Simulation summary

Task: estimate the DFT-r2SCAN result for fergusonite NbLaO₄.
Answer: bulk modulus 102 GPa
Measurements on it find a bulk modulus of 111 GPa.

Task: estimate the DFT-r2SCAN result for Sn₂SrSe₅ [Pna2₁, #33].
Answer: average volume per atom 28.9 Å³ per atom

Q: What does rev-vdW-DF2 give for Pd₂S₃ [Pmmn, #59]?
A: The total magnetic moment per atom is 0.00 μB/atom.

Task: estimate the DFT-r2SCAN result for V₂Ba₃O₇ [I4/mmm, #139].
Answer: shear elastic modulus 63 GPa and elastic modulus 163 GPa